Simulation summary

## La<sub>2</sub>Pd<sub>3</sub>AuSb<sub>4</sub> (P-4m2, no. 115), neutral Au on the La site, supercell size: 30 atoms
r²SCAN results
near-Fermi-level density of states (DOS, window half-width ≈ 0.4 eV): 0.363 states/eV per atom

## Ba<sub>2</sub>Ti<sub>2</sub>O<sub>5</sub> (P4/mmm, no. 123)
r²SCAN results
unit-cell edge length a: 3.972 Å
cell length c: 8.173 Å